Calculated properties

According to DFT-r2SCAN, orthorhombic TiTaRh5Pt (space group Pmm2) (on the lattice of TiTaCo5Pt) has an elastic-constant Debye temperature T_D of 586.8 K.

At the rVV10 level, triclinic C7H7ClN2O (space group P-1) shows a lowest zone-center optical phonon frequency (negative if imaginary) of 48.10 cm^-1.

At the BEEF-vdW level, TaB12 (space group Fm-3m) (remark: without LO-TO splitting) shows a highest Γ-point phonon frequency of 1138 cm^-1.

According to DFT-HSE06, orthorhombic Fe3Se (space group Cmcm) has a formation energy per atom of -0.1 eV atom⁻¹.

According to DFT (LDA), trigonal ZrMo2Se8 (space group P-3m1) (remark: doubtful: it includes the strain energy of another functional's geometry) has a formation energy per atom of -0.2 eV atom⁻¹.

At the PET-MAD-S 1.6 (machine-learned potential) level, Hg5ZnS4TeSe (space group Pm) (at 2 GPa) shows a volume of 26 Å³/atom.

According to DFT-PBEsol, orthorhombic TiRhPtCu (space group Pmmm) (at 1.5 GPa) has a calculated energy gap of 0.0 eV.

According to DFT-r2SCAN, tetragonal LaCoZn6 (space group P4/mmm) (remark: not the ground state) has a calculated density of 6.875 g/cm^3, an average distance from each atom to its closest neighbor of 2.584 Å, a unit cell dimension a of 4.267 Å, a unit-cell edge length c of 7.829 Å and an average Zn-site bond length (5 nearest neighbors) of 2.531 Å.